Computed values

We ran SevenNet-l3i5 (machine-learned potential) on hexagonal CaPtGa (P63/mmc) and found that its shear modulus (Hill average) is 15.09 GPa, its Young's modulus (Hill average) is 41.75 GPa, its elastic constant C11 is 124.6 GPa, its elastic constant C12 is 100.2 GPa, its elastic constant C13 is 54.51 GPa and its elastic constant C33 is 43.17 GPa.
When monoclinic LaScTa2O8 (C2) (-1% biaxial strain in the (100) plane) is calculated with r2SCAN+SOC, the energy relative to the unstrained cell is 2.366 meV/atom and the mean in-plane stress, positive in tension is -3.123 GPa.
When monoclinic Sr3CaSb8 (Cm) is calculated with PBEsol, the shear modulus (Hill average) is 20.49 GPa, the Young's modulus (Hill average) is 51.79 GPa, the highest zone-centre vibration of the computed cell is 172.9 cm⁻¹, the energy of mixing from SrSb2 and CaSb2 in the P21/m structure is 5.387 meV/atom, the Poisson's ratio (Hill average) is 0.264 and the longitudinal speed of sound in a polycrystal is 3.273 km/s.
When PbSe2 (P42/mnm) is calculated with HSE06, the calculated band gap is 0.00 eV.
When orthorhombic MgRuGa (Pmmm) (+1.6% biaxial strain in the (100) plane) is calculated with HISS, the calculated band gap is 0.00 eV.
We ran PBEsol on MgCdHg2Te4 (Pm) (remark: without LO-TO splitting) and found that its top optical phonon is 243 cm-1.
When Sr3GeO5 (P-43m) is calculated with r2SCAN, the static permittivity is 10.5.
When orthorhombic TiV2Si6 (C222) is calculated with r2SCAN, the electron-phonon coupling constant λ is 0.234 and the electrons' mean free path at 300 K is 12.81 nm.
When trigonal SrInAlGe2 (P3m1) is calculated with MS0, the density of states within about 0.2 eV of the Fermi level is 0.093 states/eV per atom.
When monoclinic NbZnI4 (C2/m) (on the lattice of NbCdI4) is calculated with HISS (remark: doubtful: the cells may be in different spin or electronic states, so their differences needn't come from the stated change), the density of states within about 0.2 eV of the Fermi level is 0.358 states/eV per atom.
We ran r2SCAN on cubic NbRh3 (Pm-3m) and found that its calculated band gap is 0.00 eV.
When trigonal InAl5Sb6 (P3m1) is calculated with LDA (remark: doubtful: it includes the strain energy of another functional's geometry), the energy of formation is -0.16 eV/atom.